With PBEsol+DMFT, we obtain for V2Al3 (C2/m) a largest lasting moment of a d shell in the paramagnet of 0.215 μB, a largest instantaneous moment of a d shell of 1.896 μB and a mass enhancement of the quasiparticles of 1.274.
Calculations on orthorhombic TaZn2N3 (Cmc21) with rev-vdW-DF2 yield an energy of formation of -0.61 eV/atom.